Calculated properties

AgSnF6 (P-1) by DFT (PBEsol) -> energy of formation -1.9 eV per atom
monoclinic Pb₆HgZnTe₈ (P2/m, no. 10) by SevenNet-l3i5 (machine-learned potential) -> bulk modulus 21 GPa
rhombohedral Si₇C₃ (R3m, no. 160), biaxial ε∥ = +0.75%, (0001) plane by GFN1-xTB (tight binding) -> volume 15 Å³ per atom
monoclinic ZrSn₂PtTe₈ (C2/m, no. 12) by PET-OMAD-S (machine-learned potential) -> shear modulus (Hill average) 12.24 GPa, Young's modulus (Hill average) 32.12 GPa, Poisson's ratio (Hill average) 0.312, longitudinal speed of sound in a polycrystal 2.501 km/s, transverse speed of sound in a polycrystal 1.307 km/s, elastic Debye temperature 140.4 K
Zr₂CS MAX phase, at 7.5 GPa by DFT (PBEsol) -> lattice constant a 3.342 Å, lattice constant c 11.98 Å, density 6.493 g/cm³, mean distance to the nearest neighbour 2.368 Å, shortest distance from C to its first shell of neighbours 2.284 Å, longest distance from C to its first shell of neighbours 2.284 Å [experiment: Zr2CS (P63/mmc) at ambient pressure: density = 6.2 g/cm³ (theoretical density from lattice parameters); Zr2CS (hexagonal, P63/mmc) at ambient pressure: a = 3.4, c = 12.11 Å]
monoclinic As₂P₅I₃ (Cm, no. 8), at 6 GPa by PBE+D3(BJ) -> lattice constant a 13.29 Å, lattice constant b 3.406 Å, lattice constant c 10.13 Å, density 5.394 g/cm³, mean distance to the nearest neighbour 2.466 Å, shortest distance from P to its first shell of neighbours 2.195 Å
monoclinic Zn₃S₂Se (P2/m, no. 10) by DFT (PBEsol) -> density 5.451 g/cm³, mean distance to the nearest neighbour 2.407 Å, lattice constant a 6.478 Å, lattice constant b 3.589 Å, lattice constant c 8.893 Å, β of the conventional cell 91.40 °
tetragonal ordered Zr₀.₅Ti₀.₅Cu (P4mm, no. 99) by EAM (force field) -> lowest optical phonon at the zone centre (negative if imaginary) 42.49 cm⁻¹
Ca2Ni4Ag3 (Cmcm) by DFT (PBE) -> volume 18 Å³ per atom
alpha-quartz SiO₂ by DFT (PBEsol) -> energy relative to the P41212 structure 1.51 meV/atom
cubic V₃Ni (Pm3̄n, no. 223), at the lattice parameters of V₃Pt by DFT (PBE) -> net moment 0.0 μB per atom
monoclinic Al₆Sb₅As (Pm, no. 6), under uniaxial strain of +3% in the [100] direction by RPBE -> hole mass (harmonic mean over directions) 0.182 m_e
tetragonal MgSO₄ (I4̄, no. 82) by HSE06@PBE -> calculated band gap 7.4 eV
CrFePd2P2 (P-62m) by DFT (PBE) -> net moment 0.9 μB per atom
orthorhombic MoO₃ (Cmcm, no. 63) by rev-vdW-DF2 -> density 4.697 g/cm³, mean distance to the nearest neighbour 1.802 Å, lattice constant a 3.768 Å, lattice constant b 14.42 Å, lattice constant c 3.747 Å, shortest distance from Mo to another atom 1.679 Å [experiment: MoO3 (orthorhombic, Pnma): density = 4.69 g/cm³]
trigonal Al₃PAsSb (P3m1, no. 156) by DFT (PBE) -> elastic constant C33 130.6 GPa, elastic constant C44 32.28 GPa, Poisson's ratio (Hill average) 0.256, Vickers hardness (empirical estimate) 5.575 GPa, longitudinal speed of sound in a polycrystal 5.703 km/s, transverse speed of sound in a polycrystal 3.267 km/s